Simulation summary

According to TASK, Nb replacing Hf near the interface of an amorphous HfO2 layer on amorphous SiO2 (z = 0.2 Å into a-HfO2 (z = 0 at interface 2), bonding neighbors: 7 O) (remark: one site in one model; includes a wider rearrangement of the stack; not converged with the cell's size; the same calculation in HSE06 missed its lab check) has a (-1/-3) charge transition level above the a-HfO2 VBM of 3.67 eV.

At the r2SCAN level, missing O atom near the interface of amorphous HfO2 with amorphous Al2O3 (site with 1 Al and 2 Hf neighbors in amorphous Al2O3, 0.1 Å away from interface 1) (remark: one site in one model; a metastable level in HSE06; the glass itself may hold the carrier; the same calculation in HSE06 missed its lab check) shows a (0/-1) charge transition level above the a-HfO2 VBM of 4.06 eV.

According to HSE06, a Ge monovacancy near the interface between HfO2 and Ge(001) (in Ge, 1.8 Å from interface 1 (upper Ge(001) face in contact with HfO2), site coordinated by 4 Ge) (remark: one site in one model; a metastable level; includes a wider rearrangement of the stack; not converged with the cell's size; this method missed its lab check) has a (-1/-2) charge transition level above the a-HfO2 VBM of 2.21 eV and a conduction band minimum of amorphous HfO2 minus the (-1/-2) charge transition level of 3.34 eV.

According to HSE06, a near-interface In vacancy at HfO2 on In-terminated InAs(001) (site bound to 2 As and 3 O in InAs, 0.2 Å from interface 2, where its lower cation-terminated (001) face meets HfO2) (remark: one site in one model; one charge is only metastable; includes a wider rearrangement of the stack; the defect moves or rebonds away from this site; not converged with the cell's size; this method missed its lab check) has a (-2/-3) charge transition level above the a-HfO2 VBM of 2.86 eV and a conduction band minimum of amorphous HfO2 minus the (-2/-3) charge transition level of 2.70 eV.

According to HSE06+D3(BJ), a vacancy on a Mo site near the interface of amorphous HfO2 on monolayer MoS2 (in monolayer MoS2, 3.0 Å from interface 1, coordinated by 6 S) (remark: one site in one model; includes a wider rearrangement of the stack; the carrier is trapped on other atoms nearby; not converged with the cell's size; this method missed its lab check) has a (+3/+2) charge transition level above the a-HfO2 VBM of 1.57 eV, a conduction band minimum of amorphous HfO2 minus the (+3/+2) charge transition level of 3.98 eV, a (+2/+1) charge transition level above the VBM of monolayer MoS2 of 0.86 eV, an ε(+2/+1) below the CBM of monolayer MoS2 of 1.26 eV, a (+2/+1) charge transition level above the a-HfO2 VBM of 1.68 eV and a conduction band minimum of amorphous HfO2 minus the (+2/+1) charge transition level of 3.88 eV.